{"formula": "Hf2Si on GaN(0001)", "xc": "r2SCAN", "interface energy [J/m²]": -2.21}
{"formula": "YSi on AlGaN2(000-1)", "xc": "r2SCAN", "interface energy [J/m²]": 0.49}
{"formula": "Be on GaSb(001)", "xc": "r2SCAN", "interface energy [J/m²]": 1.54}
{"formula": "Y5Si3/AlGaN2 (0001) Schottky junction", "xc": "r2SCAN", "interface energy [J/m²]": 0.08}
{"formula": "RhSi/Si (111) Schottky junction, with P segregation", "xc": "r2SCAN", "interface energy [J/m²]": 0.85}
{"formula": "Pt2Ge/diamond (111) Schottky junction", "xc": "r2SCAN", "interface energy [J/m²]": 3.37}
{"formula": "ErSi on Si(110), with segregated Be", "xc": "r2SCAN", "interface energy [J/m²]": 1.01}
{"formula": "VPt2/GaN (10-10) Schottky junction", "xc": "r2SCAN", "interface energy [J/m²]": 1.95}
{"formula": "Hf3Rh5/diamond (110) Schottky junction", "xc": "r2SCAN", "interface energy [J/m²]": 4.08}
{"formula": "NiGa/diamond (100) Schottky junction", "xc": "r2SCAN", "interface energy [J/m²]": 4.29}
{"formula": "Ru2Si/ZnSe (110) Schottky junction", "xc": "r2SCAN", "interface energy [J/m²]": 1.02}
{"formula": "Hf5Si3 on Si(110), with segregated Ba", "xc": "r2SCAN", "interface energy [J/m²]": 0.93}